Formula; Symmetry; Method; Result
CaCu₆Zn₆; #71; r²SCAN; "occupation n_3d per Cu atom 9.8; DOS-weighted average of E − EF over occupied Cu 3d states -3.29 eV; occupation n_3d per Zn atom 10; DOS-weighted average of E − EF over occupied Zn 3d states -7.60 eV"
RuAgSn₄; #140; r²SCAN; "occupation n_4d per Ru atom 7.6; DOS-weighted average of E − EF over occupied Ru 4d states -2.16 eV; occupation n_4d per Ag atom 9.8; DOS-weighted average of E − EF over occupied Ag 4d states -5.20 eV; occupation n_5s per Sn atom 1.5; DOS-weighted average of E − EF over occupied Sn 5s states -7.22 eV"
CaAuAl₃; #107; r²SCAN; "occupation n_5d per Au atom 9.6; DOS-weighted average of E − EF over occupied Au 5d states -5.57 eV; occupation n_3p per Al atom 2.5; DOS-weighted average of E − EF over occupied Al 3p states -3.12 eV"
Ba₂MgPt₃Sb₄; #115; r2SCAN+rVV10; "occupation n_5p per Sb atom 3.9; DOS-weighted average of E − EF over occupied Sb 5p states -3.39 eV"
CH₆O₈P₂Pu; #14; r2SCAN+rVV10; "occupation n_2p per C atom 3.6; C 2p-band center vs. VBM (occupied states) -4.29 eV; occupation n_3p per P atom 1.2; P 3p-band center vs. VBM (occupied states) -5.24 eV; occupation n_2p per O atom 4.9; O 2p-band center vs. VBM (occupied states) -3.26 eV"
SnP₂; #65; r²SCAN; "occupation n_5s per Sn atom 1.6; DOS-weighted average of E − EF over occupied Sn 5s states -6.86 eV; occupation n_5p per Sn atom 2.2; DOS-weighted average of E − EF over occupied Sn 5p states -3.63 eV; occupation n_3p per P atom 3.4; DOS-weighted average of E − EF over occupied P 3p states -4.58 eV"
lead zirconate; #8; r²SCAN; "occupation n_6s per Pb atom 1.8; Pb 6s-band center vs. VBM (occupied states) -5.56 eV; occupation n_6p per Pb atom 0.9; Pb 6p-band center vs. VBM (occupied states) -2.87 eV; occupation n_4d per Zr atom 1.8; Zr 4d-band center vs. VBM (occupied states) -3.26 eV"
Ca₃Pd₆Ga₂; #229; r²SCAN; "occupation n_4d per Pd atom 9.4; DOS-weighted average of E − EF over occupied Pd 4d states -3.07 eV; occupation n_4s per Ga atom 1.4; DOS-weighted average of E − EF over occupied Ga 4s states -6.74 eV; occupation n_4p per Ga atom 2.3; DOS-weighted average of E − EF over occupied Ga 4p states -3.21 eV"
Y₂InP; #166; r2SCAN+rVV10; "occupation n_4d per Y atom 2.0; occupation n_5s per In atom 1.3; DOS-weighted average of E − EF over occupied In 5s states -5.14 eV; occupation n_5p per In atom 2.2; DOS-weighted average of E − EF over occupied In 5p states -1.34 eV; occupation n_3p per P atom 3.9"
CH8BLiN2O; C2/c; r2SCAN+rVV10; "occupation n_2p per B atom 2.9; B 2p-band center vs. VBM (occupied states) -1.09 eV; occupation n_2p per C atom 1.6; C 2p-band center vs. VBM (occupied states) -5.69 eV; occupation n_2p per O atom 4.8; O 2p-band center vs. VBM (occupied states) -2.54 eV"
Sr₂SeS; #166; r2SCAN+rVV10; "occupation n_4p per Se atom 5.5; Se 4p-band center vs. VBM (occupied states) -1.06 eV; occupation n_3p per S atom 5.5; S 3p-band center vs. VBM (occupied states) -1.37 eV"
Cr₂TiO₅; #15; r2SCAN+U; "occupation n_3d per Cr atom 4.1; Cr 3d-band center vs. VBM (occupied states) -2.56 eV; occupation n_3d per Ti atom 1.9; Ti 3d-band center vs. VBM (occupied states) -4.45 eV; occupation n_2p per O atom 5.0; O 2p-band center vs. VBM (occupied states) -3.84 eV"
Ca₂MnSbO₆; #2; r2SCAN+U; "occupation n_3d per Mn atom 4.9; Mn 3d-band center vs. VBM (occupied states) -3.43 eV; occupation n_5s per Sb atom 0.7; Sb 5s-band center vs. VBM (occupied states) -8.42 eV; occupation n_5p per Sb atom 1.1; Sb 5p-band center vs. VBM (occupied states) -5.15 eV"
PrFe4Sb12; Im-3; r²SCAN; "occupation n_5d per Pr atom 2.3; DOS-weighted average of E − EF over occupied Pr 5d states -3.15 eV; occupation n_3d per Fe atom 7.1; DOS-weighted average of E − EF over occupied Fe 3d states -1.75 eV; occupation n_5s per Sb atom 1.7; DOS-weighted average of E − EF over occupied Sb 5s states -9.44 eV"
Sr2CaSi6; P6/mmm; r²SCAN; "occupation n_3p per Si atom 3.3; DOS-weighted average of E − EF over occupied Si 3p states -3.92 eV"
C₁₆H₁₁OCl; #1; r2SCAN+rVV10; "occupation n_2p per C atom 2.8; C 2p-band center vs. VBM (occupied states) -4.76 eV; occupation n_1s per H atom 0.7; H 1s-band center vs. VBM (occupied states) -5.70 eV; occupation n_2p per O atom 4.6; O 2p-band center vs. VBM (occupied states) -3.10 eV"
Co₅(TeO₃)₄Cl₂; #15; r2SCAN+U+rVV10; "occupation n_3p per Cl atom 5.6; Cl 3p-band center vs. VBM (occupied states) -2.03 eV; occupation n_2p per O atom 5.1; O 2p-band center vs. VBM (occupied states) -3.40 eV"
KAuSe2; P4/mbm; r2SCAN+rVV10; "occupation n_3p per K atom 6.0; K 3p-band center vs. VBM (occupied states) -13.48 eV; occupation n_5d per Au atom 9.2; Au 5d-band center vs. VBM (occupied states) -4.38 eV; occupation n_4p per Se atom 4.7; Se 4p-band center vs. VBM (occupied states) -2.17 eV"
TaRhAu₂; #119; r²SCAN; "occupation n_5d per Ta atom 3.9; DOS-weighted average of E − EF over occupied Ta 5d states -3.38 eV; occupation n_4d per Rh atom 8.4; DOS-weighted average of E − EF over occupied Rh 4d states -2.86 eV; occupation n_5d per Au atom 9.5; DOS-weighted average of E − EF over occupied Au 5d states -5.78 eV"
Pd₄Ag₃Zn; #139; r²SCAN; "occupation n_4d per Pd atom 9.6; DOS-weighted average of E − EF over occupied Pd 4d states -2.11 eV; occupation n_4d per Ag atom 9.8; DOS-weighted average of E − EF over occupied Ag 4d states -4.17 eV; occupation n_3d per Zn atom 10; DOS-weighted average of E − EF over occupied Zn 3d states -6.84 eV"
Cu2Au2Si; Fmm2; r²SCAN; "occupation n_3d per Cu atom 9.8; DOS-weighted average of E − EF over occupied Cu 3d states -2.99 eV; occupation n_5d per Au atom 9.7; DOS-weighted average of E − EF over occupied Au 5d states -5.06 eV; occupation n_3p per Si atom 3.5; DOS-weighted average of E − EF over occupied Si 3p states -4.27 eV"
MnPt9Sn2; P4/mmm; r²SCAN; "occupation n_5p per Sn atom 2.5; DOS-weighted average of E − EF over occupied Sn 5p states -5.25 eV"
CoIrBi₆; #12; r2SCAN+rVV10; "occupation n_3d per Co atom 8.0; DOS-weighted average of E − EF over occupied Co 3d states -1.37 eV; occupation n_5d per Ir atom 8.2; DOS-weighted average of E − EF over occupied Ir 5d states -2.58 eV; occupation n_6s per Bi atom 1.8; DOS-weighted average of E − EF over occupied Bi 6s states -10.81 eV"
RbAu₃Se₂; #164; r2SCAN+rVV10; "occupation n_4p per Rb atom 6.0; Rb 4p-band center vs. VBM (occupied states) -11.40 eV; occupation n_5d per Au atom 9.6; Au 5d-band center vs. VBM (occupied states) -3.64 eV; occupation n_4p per Se atom 4.6; Se 4p-band center vs. VBM (occupied states) -3.38 eV"
La2Sc4Ge3O2; I4/mmm; r²SCAN; "occupation n_4s per Ge atom 1.4; DOS-weighted average of E − EF over occupied Ge 4s states -8.40 eV; occupation n_4p per Ge atom 3.3; DOS-weighted average of E − EF over occupied Ge 4p states -2.07 eV; occupation n_2p per O atom 4.9; DOS-weighted average of E − EF over occupied O 2p states -5.78 eV"
Cs₂MoBr₅Cl; #42; r2SCAN+U+rVV10; "occupation n_3p per Cl atom 5.5; Cl 3p-band center vs. VBM (occupied states) -2.23 eV"
NaLiCuH3; P21/m; r²SCAN; "occupation n_3d per Cu atom 9.8; Cu 3d-band center vs. VBM (occupied states) -2.16 eV; occupation n_1s per H atom 1.5; H 1s-band center vs. VBM (occupied states) -3.47 eV"
C₁₀H₁₂Br₄O; #4; r2SCAN+rVV10; "occupation n_2p per C atom 2.7; C 2p-band center vs. VBM (occupied states) -4.64 eV; occupation n_1s per H atom 0.7; H 1s-band center vs. VBM (occupied states) -5.08 eV; occupation n_2p per O atom 4.7; O 2p-band center vs. VBM (occupied states) -4.41 eV"
CsPu2Cl11; Ibam; r2SCAN+U; "occupation n_5p per Cs atom 6.0; Cs 5p-band center vs. VBM (occupied states) -6.22 eV; occupation n_6d per Pu atom 2.4; occupation n_5f per Pu atom 4.8; Pu 5f-band center vs. VBM (occupied states) -1.78 eV; occupation n_3p per Cl atom 5.2"
LaZnSn; #194; r²SCAN; "occupation n_5s per Sn atom 1.4; DOS-weighted average of E − EF over occupied Sn 5s states -7.60 eV; occupation n_5p per Sn atom 3.4; DOS-weighted average of E − EF over occupied Sn 5p states -2.18 eV"
K₃Tl(SeO₄)₂; #164; r²SCAN; "occupation n_4p per Se atom 1.4; Se 4p-band center vs. VBM (occupied states) -5.31 eV; occupation n_2p per O atom 4.9; O 2p-band center vs. VBM (occupied states) -2.22 eV"
BaMgCdAs2; P3m1; r2SCAN+rVV10; "occupation n_4p per As atom 4.9; As 4p-band center vs. VBM (occupied states) -1.88 eV"